| formula | symmetry | system | functional | remark | result |
|---|---|---|---|---|---|
| tetragonal Cs$_2$N$_3$Br(100) surface | P4/mbm | thickness t = 6.3 Å | MACE-MPA-0 (machine-learned potential) | - | surface energy γ 0.18 J/m² |
| CaPd2InGa | P4/nmm | (100) surface, 8.7 Å film | GGA-PBEsol | - | electronic density of states near the Fermi level (within about 0.2 eV) 0.499 states/eV per atom |
| orthorhombic CoCrP$_2$ | Pmc2$_1$ | - | r²SCAN+rVV10 | - | formation enthalpy -0.53 eV atom⁻¹ |
| In$_2$Sb$_4$Se$_4$Te$_5$ | - | sheet | GGA-PBEsol | - | ionization potential 5.15 eV |
| monoclinic KAuBr$_3$(100) surface | C2/m | thickness t = 10.8 Å | optB88-vdW | - | calculated E$_g$ (direct) 0.736 eV |
| YAB (YAl$_3$B$_4$O$_{12}$) | R32 | zinc at the aluminum position, 1 in every 6 substituted | GGA-PBEsol | - | net μ$_{spin}$ per cell 1 Bohr magnetons; maximum local spin moment 0.104 Bohr magnetons |
| orthorhombic RbBeCl$_3$ | Cmc2$_1$ | - | TASK | - | m$_e$* 0.50 m_e |
| InAl4GaSe5S | Cm | - | r²SCAN+D3(BJ) | - | mass per unit volume 3.984 g/cm³; average nearest-neighbor distance 2.410 Å; cell parameter a 16.46 Å; b 3.761 Å; c lattice constant 11.95 Å; angle between the a and c axes of the conventional cell 125.8 ° |
| rhombohedral ordered In$_{0.2}$Al$_{0.8}$As$_{0.2}$Sb$_{0.8}$(11$\bar{2}$0) surface | R3m | thickness t = 4.3 Å | HISS | - | electron affinity χ 3.53 eV |
| Zr6Ru5Pd | Immm | (001) surface, 20.7 Å film | r²SCAN | - | E$_{vac}$ − E$_F$ 4.12 eV |
| Sr3Cu2Sn7 | P2/m | neutral Sr vacancy (next to 4 Cu and 10 Sn), 24-atom cell | r²SCAN+D3(BJ)-ATM+SOC | - | electronic density of states near the Fermi level (within about 0.4 eV) 0.409 states/eV per atom |
| Ba4SrSn3O12 | Im-3m | neutral H interstitial, 40-atom cell | r²SCAN | - | electronic density of states near the Fermi level (within about 0.4 eV) 0.723 states/eV per atom |
| cubic FeIr$_3$ | Pm$\bar{3}$m | indium at the iridium position, 1 in every 24 substituted | r²SCAN | - | ΔE$_{sub}$ 0.40 eV |
| trigonal Mg$_6$Pd$_2$Zn(11$\bar{2}$0) surface | P$\bar{3}$m1 | thickness t = 6.9 Å | rev-vdW-DF2 | doubtful: it includes the strain energy of another functional's geometry | surface energy γ 0.88 J/m² |
| CoNiGe | Pmc21 | neutral Ni-on-Ge antisite (next to 3 Co and 7 Ni), 24-atom cell, from the pure elements | r²SCAN | doubtful | E$_{form}$ 0.42 eV |
| hexagonal Ti$_4$AlSnC$_2$(11$\bar{2}$0) surface | P$\bar{6}$m2 | thickness t = 4.6 Å | HSE | - | calculated electronic band gap 0.00 eV |